Q: What does DFT-HSE06 give for Ba<sub>5</sub>As<sub>2</sub>OSe (P4/mmm) (cell parameters taken from Ba<sub>5</sub>Sb<sub>2</sub>OSe)?
A: The elastic constant C33 is 49.37 GPa, the elastic constant C44 is 19.78 GPa, the Poisson's ratio (Hill average) is 0.215, the longitudinal speed of sound in a polycrystal is 3.433 km/s, the transverse speed of sound in a polycrystal is 2.069 km/s and the elastic Debye temperature is 204.2 K.

Q: What does DFT-r2SCAN give for Ca<sub>2</sub>FeCuO<sub>4</sub> (C2/m) (external pressure of 4.5 GPa)?
A: The lattice constant a is 15.78 Å, the lattice constant b is 3.236 Å, the lattice constant c is 7.659 Å, the density is 4.476 g/cm³, the mean distance to the nearest neighbour is 1.992 Å and the mean distance from the Ca site to its 7 nearest neighbours is 2.446 Å.

Q: What does DFT-r2SCAN give for Ag<sub>2</sub>CdSnSTe<sub>3</sub> (Cc)?
A: The calculated band gap is 0.2 eV.

Task: estimate the DFT-HSE06 result for orthorhombic Al₄Cu₂NbW (C222, #21) (P-4m2 ordering).
Answer: calculated band gap 0.0 eV

Q: What does optB88-vdW give for TiSiGe (P2/c) (-4.5% (010) biaxial strain, out-of-plane dimension fixed)?
A: The density of states within about 0.4 eV of the Fermi level is 0.366 states/eV per atom.

Q: What does DFT-HSE06 give for Ta<sub>4</sub>Nb<sub>2</sub>C<sub>3</sub> (P3m1)?
A: The calculated band gap is 0.0 eV.

Task: estimate the HSE06+D3 result for P<sub>2</sub>OS<sub>2</sub> (C2/m).
Answer: mean distance from the P site to its first shell of neighbours 2.196 Å

Q: What does DFT-r2SCAN give for Pt<sub>5</sub>NiGe<sub>3</sub> (Amm2) (external pressure of 6 GPa)?
A: The longest distance from Ge to its first shell of neighbours is 2.922 Å and the change in volume is -2.928 %.

Q: What does rMS-RPBEl give for RuFeP4 (P2/m) (+1% biaxial strain in the (001) plane)?
A: The electron effective mass is 1.06 electron masses.

Task: estimate the MVS result for Hf<sub>2</sub>NbMo<sub>3</sub> (R-3m) (-1% (0001) biaxial strain).
Answer: density of states within about 0.2 eV of the Fermi level 0.518 states/eV per atom

Task: estimate the DFT-PBEsol result for Ti<sub>2</sub>Fe<sub>2</sub>Rh<sub>2</sub>GaAl (P-4m2) (remark: without LO-TO splitting).
Answer: highest zone-center phonon 389 cm⁻¹

Q: What does DFT-HSE06 give for Au<sub>4</sub>CuZnGa<sub>2</sub> (P4/mmm) (remark: doubtful: it includes the strain energy of another functional's geometry)?
A: The formation energy is -0.2 eV per atom.

Q: What does DFT (LDA) give for AuS (gold monosulfide) (C2/m) (remark: doubtful: it relaxed to a cell whose proportions differ from the given one's by over 8%)?
A: The bulk modulus is 46 GPa.

Task: estimate the MACE-MPA-0 (machine-learned potential) result for Sc<sub>5</sub>GeSeS<sub>4</sub> (C2/m) (+1.2% (010) biaxial strain).
Answer: energy relative to the unstrained cell 2.879 meV/atom and mean in-plane stress, positive in tension 1.841 GPa

Q: What does SevenNet-0 (machine-learned potential) give for BaCu<sub>2</sub>AlS<sub>4</sub> (I-42m)?
A: The elastic constant C44 is 17.89 GPa, the Poisson's ratio (Hill average) is 0.352, the longitudinal speed of sound in a polycrystal is 4.318 km/s, the transverse speed of sound in a polycrystal is 2.064 km/s and the elastic Debye temperature is 248.4 K.

Task: estimate the PET-OMat-S+D3(BJ) (machine-learned potential) result for Cd5ZnSTe5 (P3m1) (remark: without LO-TO splitting).
Answer: highest zone-center phonon 270 cm⁻¹